Computed values

Cu6 Gd1 Na1 O8 (space group No. 200)
functional: r²SCAN+U
calculated min. direct gap: 1.21 eV

Co1 Fe1 Rh6 (space group No. 123)
functional: r2SCAN
imaginary part of the dielectric constant due to interband transitions at 0.5 eV: 122
imaginary part of the dielectric constant due to interband transitions at 0.75 eV: 94
imaginary part of the dielectric constant due to interband transitions at 1 eV: 90
imaginary part of the dielectric constant due to interband transitions at 1.25 eV: 56
imaginary part of the dielectric constant due to interband transitions at 1.5 eV: 48
imaginary part of the dielectric constant due to interband transitions at 2 eV: 34

Al2 La1 Y2 (space group No. 127)
functional: r2SCAN
worst-axis ρ_0λ: 30.4 ×10⁻¹⁶ Ω m²

C3 V4 (space group No. 65)
functional: r2SCAN
elastic stiffness C11: 429 GPa
elastic stiffness C12: 155 GPa
elastic stiffness C13: 153 GPa
elastic stiffness C22: 557 GPa
elastic stiffness C23: 107 GPa
elastic stiffness C33: 504 GPa